Task: estimate the EAM (force field) result for AuZrMg2 in I4/mmm, #139 (remark: doubtful: it relaxed to a cell whose proportions differ from the given one's by over 8%).
Answer: K0 93 GPa

Q: What does MACE-MPA-0 (machine-learned potential) give for Mn2Hg2SeTe3 in Cm?
A: The K0 is 41 GPa.

Task: estimate the MACE-MPA-0 (machine-learned potential) result for NiCoRuTa in Pmmm, #47.
Answer: K0 247 GPa

Q: What does DFT-r2SCAN give for Ni2GeO4 in Fd-3m?
A: The K0 is 211 GPa.
In the lab, Ni2GeO4 (Fd-3m) shows a bulk modulus of 203 GPa.